First-principles data

Task: estimate the r2SCAN result for Zr<sub>2</sub>MnFe (Fm-3m, cubic).
Answer: site-projected magnetic moment of Zr -0.59 μ_B, site-projected magnetic moment of Mn 3.55 μ_B and site-projected magnetic moment of Fe 2.39 μ_B

Task: estimate the r2SCAN result for K<sub>4</sub>AuO<sub>4</sub> (I4/m, tetragonal).
Answer: site-projected magnetic moment of Au 0.24 μ_B and site-projected magnetic moment of O 0.16 μ_B

Q: What does r2SCAN+U give for GeVF5 (C2/c)?
A: The site-projected magnetic moment of V is 1.52 μ_B.

Q: What does r2SCAN give for Na4Mn3PaSe8 (R-3m)?
A: The site-projected magnetic moment of Mn is 4.29 μ_B and the site-projected magnetic moment of Pa is 0.19 μ_B.